DFT results

| Formula | Symmetry | Method | Volume [Å³ per atom] |
|---|---|---|---|
| Cs2Rb3Sr2Ta2O8F3 | No. 5 | r²SCAN | 24 |
| LaNiGe | No. 129 | r²SCAN | 21 |
| VFeRuAl | No. 129 | r²SCAN | 12 |
| NaLiBe3O4 | P-1 | r²SCAN | 8 |
| Zr4C2ON | No. 166 | r²SCAN | 13 |
| Nb4CuC2 | No. 194 | r²SCAN | 14 |
| SnAs3 | No. 166 | r²SCAN+rVV10 | 24 |
| Mn2C | No. 141 | r²SCAN | 12 |
| Rb7Ga(BF4)Br7 | No. 160 | r²SCAN+rVV10 | 32 |
| Sr5Sn2P6 | No. 55 | r²SCAN | 27 |
| Ba2Ge3Si | No. 44 | r²SCAN+rVV10 | 27 |
| SrZrVGeO | No. 129 | r²SCAN | 17 |